- RbInS2 (I-42d): r²SCAN+rVV10 magnetic moment 0.0 μB/atom
- AgCdAl8 (P3m1): isotropic Eliashberg theory in r²SCAN superconducting temperature by isotropic Eliashberg theory in r2SCAN 0.5 K
- Ca8Pd7 (Pm-3m): r2SCAN magnetic moment 0.0 μB/atom
- Hg5Cl4 (C2/m): r2SCAN magnetic moment 0.0 μB/atom
- RbNa2Nb3O9 (P3c1): r²SCAN+rVV10 lowest optical vibration at Γ 67 cm⁻¹, highest vibration at Γ, with the longitudinal shift 915 cm⁻¹
- Ba2BiPtO6 (Fm-3m): r2SCAN volume 15 Å³/atom
- ZnSO4 (I-4): r²SCAN+rVV10 density 3.16 g/cm³, cohesive energy 4.27 eV/atom [measured: ZnSO4 (Pnma): density = 3.8 g/cm³, cohesive energy = 2389 kJ/mol, or 4.1267 eV per atom (standard enthalpy of atomisation at 298 K)]
- Dy5ZrS8 (Immm): PBEsol (remark: 4f moments left out) magnetic moment 0.0 μB/atom
- Na3Li9As4 (Pm-3m): HSE06 computed least direct gap 1.48 eV
- KCuTe (P63/mmc): HSE06 computed least direct gap 1.66 eV
- MgSe (P63/mmc): DD-RSH-CAM with spin-orbit coupling computed band gap 3.6 eV [measured: MgSe (zinc blende, F-43m): band gap = 4.05 eV (300 K)]
- K2MoSe4 (P21/m): r²SCAN+rVV10 formation energy -0.9 eV/atom